DFT results

Cs2Sc2US6 [C2/m, No. 12]
functional: r2SCAN+rVV10
magnetic polarization J: 0.074 T

La2RhIr [P21/m]
functional: r²SCAN
ρλ figure of merit along the worst transport axis: 42.9 ×10⁻¹⁶ Ω m²